Ti3GeO8 (Amm2)
functional: r2SCAN
average volume per atom: 10.2 Å^3/atom

Y4GeS3 (R-3m)
functional: r2SCAN
transport spin polarization (negative if minority spins dominate): 0.00 %
lowest plasma frequency ω_p along any direction: 2.74 eV
plasma frequency maximized over polarization directions: 3.89 eV
ρλ: 26.1 10⁻¹⁶ Ω m²
minimum ρλ over the transport axes: 21.5 10⁻¹⁶ Ω m²
product of bulk resistivity and mean free path along the least favourable axis: 45.6 10⁻¹⁶ Ω m²

C40 NbSi2
functional: r2SCAN
ρ_el-ph (T = 300 K, lowest-resistivity direction): 21.36 uOhm cm

SnInSb (P3m1)
functional: r2SCAN
remark: only rough, in a semimetal
ratio of the second-largest to the largest principal plasma energy: 1

PbRbIO6 (P6322), gap: own, wavelength: 589, thickness: 500
functional: r2SCAN with independent particles and r2SCANh's gap, where absorption reaches 1 per μm
remark: by direct transitions alone, 0.86 eV above the indirect gap
optical absorption edge taken at α = 1 μm⁻¹: 3.80 eV

Sc5GeTe4 (I4/m)
functional: Meep, on r2SCAN+rVV10
extinction ratio of the wire grid at 365 nm: 20.4 dB
transmittance of the wire-grid polariser at a wavelength of 365 nm: 68 %

ordered CdTe0.2Se0.8(10-11) (P3m1)
functional: r2SCAN+rVV10
remark: perhaps lowered by a distortion
γ_surf: 0.47 J m-2

AlZn3O4 (I-42m)
functional: r2SCAN
formation energy per atom: -1.89 eV/atom

TiSm3Sb5(11-21) (P63/mcm)
functional: PBEsol
γ_surf: 0.89 J m-2

Mg3Mn5O4(BO3)4 (P1)
functional: r2SCAN
remark: the magnetic order is undecided
max. atomic moment: 3.97 μ_B
magnetisation μ_0M: 0.21 T
magnetic energy difference ΔE = E_other − E_FM (lowest-energy other order): -40 meV per magnetic atom

Bi4SeS2 (R-3m)
functional: LDA
formation energy per atom: -0.25 eV/atom

Ag3SbO4 (P4122)
functional: HSE06
formation energy per atom: -0.64 eV/atom

Ga3Ti3C (Fd-3m)
functional: r2SCAN
shear modulus of elasticity: 88 GPa
Young's modulus of elasticity: 219 GPa

LaSrO2Br (Cmcm)
functional: r2SCAN's bands fitted to HSE06's (with spin-orbit coupling)
SOC-included HSE06 gap of the input bands: 4.26 eV

In2AuDy (I4/mmm)
functional: isotropic Eliashberg theory in r2SCAN
isotropic Migdal–Eliashberg critical temperature: 0.1 K

TiGe2O6 (P42/mnm)
functional: r2SCAN
lattice thermal conductivity κ_a at 300 K from r2SCAN BTE calculations: 15.94 W m-1 K-1
phonon thermal conductivity along b at 300 K from r²SCAN Boltzmann transport calculations: 15.94 W m-1 K-1
lattice contribution to the c-axis thermal conductivity at 300 K from Boltzmann transport theory at the r2SCAN level: 20.10 W m-1 K-1
phonon MFP at 50% of cumulative κ_L at 300 K from the Boltzmann transport equation with r2SCAN: 47.7 nm
mean κ_lat at 300 K with no phonon–isotope scattering (r2SCAN phonon BTE): 17.83 W m-1 K-1
4-phonon to total scattering rate ratio for heat-carrying modes (phonon BTE, r2SCAN, 300 K): 3.9 %

LuNaCl4 (Pbcn)
functional: Boltzmann equation in r2SCAN
r2SCAN BTE coherent share of κ_lat at 300 K: 28.57 %
lattice thermal conductivity anisotropy ratio κ_max/κ_min at 300 K (BTE, r2SCAN): 1.65
κ_lat along the lowest-conductivity axis (T = 300 K, BTE, r²SCAN): 0.50 W m-1 K-1
mean fractional phonon linewidth at T = 300 K from r²SCAN Boltzmann transport calculations: 6.79 %
mean κ_lat at T = 300 K obtained by solving the phonon Boltzmann equation with r2SCAN force constants: 0.62 W m-1 K-1
average lattice thermal conductivity at 300 K for a grain size of 20 nm (r2SCAN): 0.443 W m-1 K-1

GeSiS3 (P21/c)
functional: r2SCAN
formation energy per atom: -0.55 eV/atom

Sn2Mg4Ca (P42/mnm)
functional: r2SCAN
volumetric mass density: 3.51 g/cm^3
decomposition energy (negative if stable): 54 meV/atom
E_coh per atom: 2.54 eV/atom
electronic density of states at the Fermi level N(E_F): 0.36 per eV per atom

InSb(110)
functional: r2SCAN
VBM depth below vacuum: 4.73 eV
measured: ionisation energy = 4.77 eV (single crystal, (110) face, photoelectric threshold)

NiTeO3 (Pnma), temperature: 300, grain: 20, mass of: Te, mass: 72.6
functional: Boltzmann equation in r2SCAN+U, with Te's mass set to 72.6
remark: without scattering by spins
r2SCAN+U Boltzmann-transport lattice thermal conductivity κ_lat at 300 K, averaged over x, y and z, with the mass of one element artificially changed: 4.95 W m-1 K-1
maximum directional κ_lat at T = 300 K from the phonon BTE with r²SCAN+U force constants and an artificial mass for one element: 5.23 W m-1 K-1
smallest principal value of the lattice thermal conductivity tensor at 300 K from the Boltzmann transport equation with r²SCAN+U and a modified mass for one element: 4.70 W m-1 K-1
ratio of κ_ph in the most conductive direction to that in the least conductive at 300 K with one element assigned a different mass (BTE, r2SCAN with Hubbard U): 1.11
average isotopically pure lattice thermal conductivity at 300 K (BTE, r2SCAN+U, atomic mass of one element modified): 5.00 W m-1 K-1
κ_L along a at 300 K (r2SCAN+U BTE, one element's mass changed): 4.91 W m-1 K-1

ordered Ba1.5Sr0.5CaWO6 (P1)
functional: r2SCAN+rVV10
largest longitudinal-mode acousto-optic figure of merit: 1.56 10⁻¹⁵ s³/kg
max. Brillouin FOM (n⁷p²/ρv): 102 10⁻⁹ m² s/kg
mean refractive index change per unit pressure: 2.34 10⁻³ per GPa

maslovite (PtBiTe)
functional: r2SCAN+rVV10
magnetic moment: 0.00 μ_B/atom

InRuLa3 (P63/mmc)
functional: r2SCAN
shear modulus of elasticity: 26 GPa
Young's modulus of elasticity: 64 GPa

Ag17Cu23 (P1)
functional: r2SCAN, with independent particles
k_film(248 nm): 1.79
thin-film refractive index (n) at λ = 248 nm: 1.22

Ti3AlNaO8 (Cm)
functional: HSE06
formation energy per atom: -3.05 eV/atom

Al5Ni2Hf(116) (I4/mmm), nonmagnetic calculation
functional: r2SCAN+rVV10
γ_surf: 2.05 J m-2

Ga5As3Te2Se (Pmm2)
functional: r2SCAN+rVV10
formation energy per atom: -0.45 eV/atom

ZnSrB2O5 (C2)
functional: PBE0
theoretical min. direct gap: 6.75 eV
volumetric mass density: 3.90 g/cm^3
decomposition energy (negative if stable): 25 meV/atom

BeZnTe2 (I-42d)
functional: at 0 K, r2SCAN
largest component of the clamped Pockels tensor: 2.07 pm/V
maximum clamped electro-optic figure of merit n³r: 41.7 pm/V
maximum ratio of clamped n³r to the dielectric constant in the field direction: 4.40 pm/V

Ni2N (P4/mmm)
functional: r2SCAN
shear modulus of elasticity: 85 GPa
Young's modulus of elasticity: 229 GPa

Cd2MgSe2S (Cmc21)
functional: r2SCAN's bands fitted to HSE06's (with spin-orbit coupling)
SOC-included HSE06 gap of the input bands: 2.31 eV